Calculated properties

YCuAl4Ge2 (R-3m)
functional: BEEF-vdW
N(E) within ~0.2 eV of E$_{F}$: 0.179 states/eV per atom

ordered Co$_{3}$Al$_{2.5}$Ga$_{1.5}$ (Pm), Pm order with 42% unlike pairs
functional: LDA
remark: doubtful: it includes the strain energy of another functional's geometry
total energy with respect to the Pm configuration with 75% unlike-atom pairs: 4.505 meV atom⁻¹